Calculated properties

transition-state theory on r²SCAN+rVV10 run on amorphous HfO2 with 6.7 OH per nm², (cyclopentadienyl)tris(dimethylamido)hafnium adsorbed on a full inhibitor layer of butylamine (bound by BuNH2 + OH* → C4H10N* + H2O; 4.2 per nm²), less one molecule per cell,, 1.19 nm² cell (remark: not checked against measurements; one patch of a glass that a learned potential made; with estimated vibrations) finished: Arrhenius activation energy of molecular desorption at 250 °C = 0.70 eV, log₁₀ of the Arrhenius prefactor for desorption of the intact molecule, in s⁻¹, at 250 °C = 19.1, log10 of the rate constant for non-dissociative desorption in s⁻¹ at 150 °C = 10.7, log10 of the rate constant for non-dissociative desorption in s⁻¹ at 250 °C = 12.4
transition-state theory on optB88-vdW//r²SCAN+rVV10 (no better than guessing on published processes) run on bare W(110) versus amorphous SiO2 with 4.1 OH per nm², initial uptake of HfCl4 after the inhibitor HCOOH (100 Pa; a layer with a one-molecule gap in each cell wherever it stays), precursor at 10 Pa (remark: r2SCAN+rVV10 missed its lab check on sticking probabilities; first steps on ideal surfaces, not a film's selectivity; one patch of a glass that a learned potential made; the limits are for a further step that takes 1 s or no time; the slab has a lower form; this approach missed its lab check on selectivity; uptake on SiO2 may be too low; uptake on W(110) is rough) finished: lower bound on the base-10 logarithm of the uptake rate on W(110) relative to SiO₂ at 250 °C = -11.2, upper limit of log10 of the uptake rate on W(110) over that on SiO₂ at 250 °C = 0.2
LDA run on lanthanum- and aluminum-doped Pca2_1 HfO₂ with the two dopants on 3.12% and 3.12% of the cation sites respectively and 1.56% of the O sites vacant for charge compensation, stress-free, single Hf₃₀LaAlO₆₃ special quasirandom structure, collective polarization reversal through the Pbcm intermediate with oxygen crossing the cation planes (remark: the same calculation in r2SCAN+rVV10 missed its lab check; real films switch at far lower fields) finished: forward-switching intrinsic E_c, from the steepest gradient of the energy–polarization path = 18.8 MV/cm, homogeneous-switching coercive field from the path's steepest slope, backward = 16.9 MV/cm
rev-vdW-DF2 + harmonic transition-state theory run on outward diffusion of N at the stepped Mo(321) surface, 1.8 N atoms/nm², from its most stable site 2.15 to 4.3 Å deep to that up to 2.15 Å deep finished: log₁₀(k/s⁻¹) at 200 °C = 3.0, log₁₀(k/s⁻¹) at 300 °C = 4.7, log₁₀(k/s⁻¹) at 400 °C = 5.9
r²SCAN+rVV10//rev-vdW-DF2 run on ruthenium film growth reaction Ru(CH₂CHCHCH₂)(CO)₃(g) + 4 HCOOH(g) → Ru(s) + 11 CO(g) + 7 H₂(g) (remark: this method missed its lab check, putting depositions too far uphill) finished: ΔE_rxn (electronic) = 13.23 eV, ΔG at 200 °C with each gas at 1 bar = 2.72 eV, ΔG at 300 °C with each gas at 1 bar = 0.93 eV, ΔG at 400 °C with each gas at 1 bar = -0.86 eV
HSE06 on r²SCAN+rVV10 geometries run on lanthanum-doped Al₀.₇₅Sc₀.₂₅N, hexagonal BN-like polymorph with planarity enforced, 2.08% cation-site doping, stress-free, Al₃₅Sc₁₂LaN₄₈ SQS supercell, one configuration (remark: not checked against measurements) finished: total energy relative to the wurtzite structure = 137.7 meV per formula unit
PBE0-D3(BJ)//ωB97X-D3(BJ) run on vapor-phase elimination of atomic F from OsF₆ to give OsF₅ (remark: not checked against measurements) finished: bond dissociation energy (BDE) at 0 K = 3.39 eV
LAK on r²SCAN geometries run on amorphous In-Ga-Zn-O (In:Ga:Zn = 3:2:1), Ga atom (bonded to 4 O at 1.83 to 1.87 Å), quenched sample no. 1, free of defects (remark: such values missed their lab check; a learned potential made the glass) finished: ⁷¹Ga quadrupole coupling constant (C_Q) = -14.9 MHz
PBEsol run on Pca2₁ Hf₀.₅Zr₀.₅O₂ with 6.25% Ge on the cation sites, (001) film, +1% biaxial strain, one Hf₁₅Zr₁₅Ge₂O₆₄ SQS (remark: not checked against measurements) finished: a-axis lattice constant = 5.320 Å, lattice constant b = 5.064 Å, c lattice parameter = 5.016 Å
transition-state theory on r²SCAN+rVV10 run on NH₂- and H-passivated Si(100)-2×1 with one of each per dimer, lined up on opposite sides of the dimer row, reaction NH2* + aniline → NHPh* + NH3 (surface group's replacement), computational cell spanning 1.18 nm^2 (remark: not checked against measurements) finished: base-10 logarithm of the forward reaction rate constant (s⁻¹) from the adsorbed complex at 100 °C = -5.8, base-10 logarithm of the forward reaction rate constant (s⁻¹) from the adsorbed complex at 200 °C = -2.0, base-10 logarithm of the forward reaction rate constant (s⁻¹) from the adsorbed complex at 300 °C = 0.4, base-10 logarithm of the forward reaction rate constant (s⁻¹) from the adsorbed complex at 400 °C = 2.1
RPBE run on Rh2 Si1 (Pnma, #62), oxygen displaced off-center from the silicon lattice site (remark: not checked against measurements) finished: E_f − E_f,min for O sites, Rh-rich limit bounded by zero native defect formation energy = 0.00 eV, E_f − E_f,min for O sites, Si-rich limit bounded by zero native defect formation energy = 3.09 eV, ΔE_f relative to the most stable O site (midpoint chemical potentials) = 1.14 eV
LDA run on (Ca, Si)-codoped w-GaN with Ca on 16.7% and Si on 16.7% of cation sites, zero stress, one Ga₃₂Ca₈Si₈N₄₈ special quasirandom structure (SQS), single-domain (remark: the same calculation in r2SCAN+rVV10 missed its lab check) finished: piezoelectric charge constant d31 = -2.4 pm/V, piezoelectric charge constant d15 = -4.5 pm/V
rev-vdW-DF2 run on bare anatase TiO2(101), ordered monolayer of the sulfonic acid C8H18O3S (R-SO3H → RSO3* + H*, R = octyl, H* on a surface anion), 3.45 molecules per nm², 2 per cell (remark: this kind of calculation missed its lab check) finished: height of the monolayer's topmost atom above that of the uncoated surface, excluding hydrogen atoms = 8.9 Å
HSE06 run on Ca:ZrO₂, monoclinic P21/c, with Ca on 3.12% of cation sites, compensating V_O on 1.56% and uncompensated V_O on 1.56% of O sites, stress-free, Zr₃₁CaO₆₂ SQS supercell, one configuration (remark: not checked against measurements) finished: shortest edge length of the pseudo-cubic unit cell = 5.158 Å, median of the three pseudocubic lattice parameters = 5.199 Å, pseudocubic long-axis length = 5.327 Å
PBE0-D3(BJ)//ωB97X-D3(BJ) run on polar dissociation of an isolated SF₃Cl molecule to SF₂Cl⁺ and F⁻ by electron impact (remark: not checked against measurements) finished: thermodynamic threshold energy at 0 K = 8.60 eV
PW6B95-D3(BJ)//ωB97X-D3(BJ) run on the gas-phase abstraction Ru(CH2CHCHCH2)(PhEt) + H → Ru(cyclo[C(CHCH3)CHCHCHCHCH])(CH2CHCHCH2) + H2, PhEt: ethylbenzene (remark: the same calculation in ωB97M-V missed its lab check on transition metals' reaction enthalpies) finished: enthalpy of reaction at 298 K = -67.2 kJ/mol
r2SCAN run on Si_Al at the Σ3 (112)[11̄0] STGB in CsCl-type RhAl, on an Al site at a distance of 1.3 Å from the grain boundary plane, 1 solute atom per 0.87 nm² of boundary (remark: not checked against measurements) finished: segregation energy relative to a substitutional site in bulk RhAl (negative = favorable segregation) = -0.36 eV
B2GP-PLYP-D3(BJ)//ωB97X-D3(BJ) run on F⁺ fragment ion production via e⁻ + SOF → SO + F⁺ + 2e⁻ in the gas phase (remark: not checked against measurements) finished: thermodynamic threshold energy at 0 K = 20.90 eV
ωB97M-V/SMD//B3LYP-D4 run on aqueous-phase Si–O bond cleavage by H2O, aided by H₃PO₄, in the SiO_xN_y model cluster Si(NH₂)₂(OH)-OSiH₃, 3 extra explicit H2O, [etchant] = 1 M, associative pathway (remark: this method missed its lab check) finished: Gibbs energy of the eighth intermediate relative to the separated reactants (adduct, 25 °C) = -21.0 kJ/mol, Gibbs energy of the ninth transition state relative to the separated reactants (Si-O breaks, 25 °C) = -9.3 kJ/mol, Gibbs free energy change from the separated reactants to the product complex at 25 °C = -51.9 kJ/mol
r²SCAN+rVV10 run on Ir(111) with 8.8 F per nm² on its terrace, etch step *IrF4 + *F → IrF5(g) (the Ir is an adatom, and takes F from the terrace), 1.02 nm² cell (remark: not checked against measurements; its electronic state is in doubt; the initial surface has a lower form; the open-shell product is less sure) finished: overall reaction energy to the desorbed products = 3.97 eV
HSE06 run on an N dangling bond (backed by three Ga) near the interface of Si3N4 on GaN(1-100), 1.0 Å into the GaN from interface 2, total charge 0, reaction: N• + H2 → N-H + H (remark: one path at one site in one model; the start was held apart, and is no minimum; not checked against measurements) finished: E_IS relative to neutral DB + H₂(g) = 1.06 eV
ωB97M-V/SMD//B3LYP-D4 with no outer waters run on [In(N₂H₅)(OH)(H₂O)₄]³⁺ in aqueous solution, octahedral, singlet, ligand bound by 1 amine N, protonated at amine N; ligand, in any protonation state: hydrazine finished: In–ligand Wiberg bond order (amine N donor) = 0.28, In–OH Wiberg bond index = 0.55, smallest In–O(water) Wiberg bond index (WBI) = 0.30, highest WBI among the In–H2O bonds = 0.32
LAK run on O vacancy (V_O) in an MIM stack of amorphous Al₂O₃ with Ru(0001) electrodes, site coordinated to 2 Al and 1 Ru, 2.2 Å from the electrode's surface plane at interface 2, 10.5×10¹³ cm⁻² (remark: one site in one model; far spins add noise; not checked against measurements) finished: E_f at the electrode's E_F (O₂ molecule reference) = 4.30 eV, O scavenging energy with the electrode interior taking up this site's O interstitially (negative = energy gain) = 5.32 eV, ΔE(O: this site → nearer interface), negative if favorable = 1.17 eV
r²SCAN on r²SCAN+rVV10 geometries run on a free-standing (0001) film of 6 cation layers cut from layered hexagonal (P63/mmc) ZnO, indexed on a 3.4 × 3.4 × 4.4 Å cell, bare (remark: not checked against measurements) finished: surface energy γ (mean of both faces) = 0.54 J/m², excess energy over wurtzite bulk (P63mc) = 231.9 meV per cation, energy of the crystal that it was cut from relative to the bulk wurtzite (P63mc) phase = 118.4 meV per cation, unsigned vacuum potential jump ΔV_vac between opposite faces = 0.02 eV
r²SCAN+rVV10 run on Ge(100)-(2×1), with one Cl on each dimer atom (remark: a thin slab's edges, which may be those of its other face) finished: energy of the top of the valence band relative to the vacuum level = -6.38 eV, CBM energy relative to vacuum = -5.10 eV
r2SCAN run on Co1 Si2 (Fm3̄m, #225), Co–vacancy pair on the Si sublattice (remark: this method missed its lab check on diffusion in compounds; its lowest form is 2 × Si vacancy plus Co interstitial) finished: effective formation energy at 300 °C and exact stoichiometry = 4.56 eV
r2SCAN run on amorphous Ga₂O₃ (a-Ga₂O₃), O atom (bonded to 3 Ga; 3.43 Å from the defect) at an O vacancy (charge 0; the missing O was bonded to 3 Ga; nearest metals Ga at 1.5 Å, Ga at 1.7 Å, Ga at 2.0 Å, Ga at 2.8 Å and Ga at 3.1 Å) (remark: not checked against measurements; a learned potential made the glass; with the core hole its sign may differ) finished: initial-state O 1s core-level binding energy shift relative to the O average in the defect-free film = 0.70 eV, initial-state O 1s core-level shift (CLS) from the same atom's binding energy in the pristine structure = 0.29 eV
ωB97M-V//ωB97X-D3(BJ) run on gaseous HfCl(NH2)3, name: triamidochlorohafnium finished: cation relaxation energy (E_relaxed − E_neutral geometry) = -0.87 eV
r2SCAN run on amorphous InGaZnO₄ (a-InGaZnO₄), Zn atom (bonded to 5 O; to 6 O without the defect; 2.32 Å from the defect) at an O vacancy holding one H (charge +1; as H on metal; the missing O was bonded to 2 In, 1 Ga and 1 Zn; nearest metals Ga at 2.0 Å, In at 2.3 Å, Zn at 2.3 Å, In at 2.4 Å and Zn at 3.3 Å) (remark: such values missed their lab check; a learned potential made the glass) finished: ⁶⁷Zn quadrupolar coupling constant C_Q = 15.8 MHz, electric field gradient asymmetry parameter = 0.26
rev-vdW-DF2 run on Si(CH₃)₃/Pt(111) finished: shortest Si–Pt bond length between adsorbate and surface = 2.38 Å, carbon–silicon bond length in the adsorbate = 1.88 Å
harmonic transition-state theory on RPBE//rev-vdW-DF2 run on elementary step Al(C₂H₅)₃I* + ScI₂* → Al(C₂H₅)₂I* + Sc(C₂H₅)I₂* on Al/Sc-terminated Al₃Sc(111) (remark: an adsorbate has partly split; the saddle is only one stage's, and another may be higher; DFT didn't follow the whole path) finished: log10 of the backward rate constant in site⁻¹ s⁻¹ at 300 °C and unit coverages = 4.6
B2GP-PLYP-D3(BJ)//ωB97X-D3(BJ) run on gas-phase dissociative ionization e⁻ + GeHMe2Cl → GeMe2Cl + H⁺ + 2 e⁻ (remark: not checked against measurements) finished: thermodynamic threshold energy at 0 K = 17.05 eV